{"compound": "In3Al3N4P2", "space_group": "P1, triclinic", "system": "neutral vacancy on the Al sublattice (site 2 of 3), 24-atom simulation cell", "method": "LAK", "net spin magnetisation per cell [Bohr magnetons]": 1, "largest local magnetic moment (spin contribution) [Bohr magnetons]": 0.290}